| Crystal | Space group | System | Theory | Remark | Result | measured |
|---|---|---|---|---|---|---|
| B1 NdTe | - | - | PBE+U | - | average DOS within approximately ±0.2 eV of the Fermi level 1.023 states/eV per atom; mean Fermi speed 4.120 10⁵ m/s; spin polarisation in the vicinity of the Fermi level 57.65 %; highest spin moment of any atom 3.148 μB | ordered moment 1.1 μB (cubic, for Nd, 4.2 K) |
| TaO | Pm-3m | - | DFT (PBEsol) | - | average DOS within approximately ±0.2 eV of the Fermi level 0.297 states/eV per atom; Voigt–Reuss–Hill shear modulus 181.4 GPa; Hill-averaged Young's modulus 448.7 GPa; elastic modulus C11 621.5 GPa; elastic modulus C12 115.4 GPa; elastic modulus C44 144.8 GPa | - |
| B2 PtTi | Pm-3m | - | DFT (PBEsol) | - | average DOS within approximately ±0.2 eV of the Fermi level 1.385 states/eV per atom; mean Fermi speed 4.000 10⁵ m/s | - |
| TaNiSi2 | P4/mmm | - | WC | - | average DOS within approximately ±0.2 eV of the Fermi level 0.621 states/eV per atom | - |
| ZrCd3 | Pm-3m | - | DFT (PBEsol) | - | average DOS within approximately ±0.2 eV of the Fermi level 0.788 states/eV per atom; mean Fermi speed 3.931 10⁵ m/s; Voigt–Reuss–Hill shear modulus 36.49 GPa; Hill-averaged Young's modulus 96.57 GPa; elastic modulus C11 114.9 GPa; elastic modulus C12 79.33 GPa | - |
| BaMgBiCl | P4/nmm | at 1.5 GPa | r2SCAN meta-GGA | - | average DOS within approximately ±0.2 eV of the Fermi level 0.236 states/eV per atom | - |
| GeTe | F-43m | - | DFT-LDA | - | average DOS within approximately ±0.2 eV of the Fermi level 0.202 states/eV per atom; mean Fermi speed 3.448 10⁵ m/s | - |
| CsScBr2Cl | P4/mmm | - | rev-vdW-DF2 | - | average DOS within approximately ±0.2 eV of the Fermi level 0.577 states/eV per atom | - |
| AuCuSn2 | Pmma | +3% [100]/[001] shear strain | DFT (PBE) | - | average DOS within approximately ±0.2 eV of the Fermi level 0.351 states/eV per atom | - |
| Mg2TiMnO6 | P4/mmm | - | AM05 | not the ground state; doubtful | average DOS within approximately ±0.2 eV of the Fermi level 0.081 states/eV per atom; spin polarisation in the vicinity of the Fermi level 79.71 % | - |
| AgCuN | P-6m2 | - | PW91 | - | average DOS within approximately ±0.2 eV of the Fermi level 0.400 states/eV per atom; mean Fermi speed 5.238 10⁵ m/s | - |
| NbReS2Se2 | P-6m2 | +3% biaxial strain in the (0001) plane | DFT-LDA | - | average DOS within approximately ±0.2 eV of the Fermi level 0.692 states/eV per atom | - |
| Pt2MnGa | Fm-3m | in the unit cell of Ni2MnGa | DFT (PBEsol) | - | average DOS within approximately ±0.2 eV of the Fermi level 0.581 states/eV per atom; mean Fermi speed 4.776 10⁵ m/s; spin polarisation in the vicinity of the Fermi level -34.49 %; highest spin moment of any atom 3.197 μB | - |
| AgCuIn | I4mm | - | DFT (PBEsol) | - | average DOS within approximately ±0.2 eV of the Fermi level 0.251 states/eV per atom; mean Fermi speed 11.83 10⁵ m/s | - |
| SiC | P63/mmc | - | r2SCAN meta-GGA | - | average DOS within approximately ±0.2 eV of the Fermi level 0.084 states/eV per atom; ΔE relative to Cm 556.5 meV/atom | - |
| Cd3MgSe4 | R-3m | - | WC | doubtful | average DOS within approximately ±0.2 eV of the Fermi level 0.142 states/eV per atom | - |